DFT results

When a neutral native Te interstitial (Te_i) in Pt5 Se9 Te1 (space group P3m1) (45-atom cell) is calculated with LDA, the D(E) averaged from about 0.4 eV below to about 0.4 eV above E_F is 0.293 states/eV per atom.